Computed values

Within HSE06@PBE, Al3P2As (space group P3m1) is found to have a computed minimum direct energy gap of 3.229 eV.